With r²SCAN+rVV10, we obtain for Y₂BiP in R3̄m a nearest-neighbour bond length d(Y–P) of 2.87 Å and a nearest-neighbour bond length d(Y–Bi) of 3.11 Å.